rhodium silicide (Pnma, #62), Li solute, element-rich limits at μ_i = μ_i(pure element) or where a vacancy formation energy reaches zero, other compounds neglected; PBEsol on r2SCAN geometries (remark: the same calculation in r2SCAN missed its lab check); equilibrium activation energy Q for diffusion via Si vacancies in the Rh-rich limit, measured from its lowest-energy site: 2.10 eV; equilibrium activation energy for diffusion by the Si vacancy mechanism, relative to its most stable site (Si-rich limit): 5.77 eV
cobalt disilicide (Fm-3m, #225), Ca solute, element-rich limits at μ_i = μ_i(pure element) or where a vacancy formation energy reaches zero, other compounds neglected; r2SCAN meta-GGA (remark: this method missed its lab check; this route is in doubt); equilibrium activation energy Q for diffusion via Si vacancies in the Co-rich limit, measured from its lowest-energy site: 1.93 eV; equilibrium activation energy for diffusion by the Si vacancy mechanism, relative to its most stable site (Si-rich limit): 2.55 eV
titanium monosilicide (Pnma, #62), Cd solute, element-rich limits at μ_i = μ_i(pure element) or where a vacancy formation energy reaches zero, other compounds neglected; optB86b-vdW on r2SCAN geometries (remark: the same calculation in r2SCAN missed its lab check; this route is in doubt); equilibrium activation energy Q for diffusion via Si vacancies in the Ti-rich limit, measured from its lowest-energy site: 4.10 eV; equilibrium activation energy for diffusion by the Si vacancy mechanism, relative to its most stable site (Si-rich limit): 5.98 eV